Calculated properties

Task: estimate the vdW-DF-cx result for the (010) surface of Cd2SnO4 (space group Pbam) (9.9 Å film) (remark: doubtful: it includes the strain energy of another functional's geometry).
Answer: surface energy 1.2 J/m²

Q: What does HSE06 give for a (100) slab of intermetallic LaAg<sub>2</sub>Sn<sub>2</sub> (space group I4/mmm) (film thickness 9.0 Å) (remark: doubtful: it includes the strain energy of another functional's geometry)?
A: The surface energy is 1.1 J/m².

Q: What does LDA+SOC give for the (111) surface of UIr3 (space group Pm-3m) (9.2 Å film)?
A: The surface energy is 2.5 J/m².

Q: What does SevenNet-l3i5 (machine-learned potential) give for a (111) slab of scandium indium oxide Sc<sub>6</sub>In<sub>2</sub>O (space group Fm-3m) (film thickness 5.1 Å)?
A: The surface energy is 1.0 J/m².

Task: estimate the PET-MAD-S 1.6 (machine-learned potential) result for a (11-20) slab of Ca<sub>4</sub>N<sub>2</sub>BrI (space group R-3m) (film thickness 9.3 Å).
Answer: surface energy 0.8 J/m²

Q: What does PET-OMAD-S (machine-learned potential) give for a (001) slab of intermetallic Rh<sub>8</sub>Sn (space group I4/mmm) (film thickness 5.8 Å)?
A: The surface energy is 2.3 J/m².

Task: estimate the PET-MAD-S 1.6+D3(BJ) (machine-learned potential) result for a (11-20) slab of TiSiC<sub>2</sub> (space group R3m) (film thickness 6.3 Å) (remark: doubtful: the cells may differ in a second way, such as a distortion that only some of them made, so their differences needn't come from the stated change).
Answer: surface energy 2.4 J/m²

Task: estimate the HSE06 result for a (110) slab of intermetallic Ta<sub>3</sub>Nb<sub>4</sub>Mn (space group P4/mmm) (film thickness 9.1 Å) (remark: doubtful: it includes the strain energy of another functional's geometry).
Answer: surface energy 2.5 J/m²

Task: estimate the HSE06 result for a (11-20) slab of CuGeAsS (space group R3m) (film thickness 5.7 Å) (remark: doubtful: it includes the strain energy of another functional's geometry).
Answer: surface energy 0.6 J/m²

Task: estimate the PET-OMat-S (machine-learned potential) result for a (101) slab of intermetallic Hf<sub>4</sub>CuZn (space group P4/mcc) (film thickness 7.9 Å).
Answer: surface energy 1.7 J/m²

Task: estimate the r2SCAN+SOC result for a (101) slab of Cu<sub>2</sub>PSe<sub>4</sub> (space group I-42m) (film thickness 9.7 Å) (remark: doubtful: it includes the strain energy of another functional's geometry).
Answer: surface energy 0.3 J/m²

Q: What does MS-B86bl give for a (11-20) slab of intermetallic CuAl<sub>3</sub> (space group R-3m) (film thickness 7.0 Å) (remark: doubtful: it includes the strain energy of another functional's geometry)?
A: The surface energy is 1.1 J/m².

Task: estimate the HSE06 result for the (110) surface of VPt4Pd2 (space group C2/m) (3.5 Å film) (remark: doubtful: it includes the strain energy of another functional's geometry).
Answer: surface energy 1.8 J/m²

Task: estimate the r²SCAN result for the (11-20) surface of Pt3Ni4 (space group R-3m) (4.0 Å film).
Answer: surface energy 2.1 J/m²

Q: What does PET-MAD-S 1.6 (machine-learned potential) give for a (100) slab of GaIn<sub>4</sub>As<sub>2</sub>Sb<sub>3</sub> (space group I-4m2) (film thickness 8.9 Å)?
A: The surface energy is 0.5 J/m².

Task: estimate the MACE-MPA-0 (machine-learned potential) result for a (101) slab of intermetallic Co<sub>2</sub>CuAl<sub>3</sub> (space group P4/mmm) (film thickness 5.4 Å).
Answer: surface energy 2.2 J/m²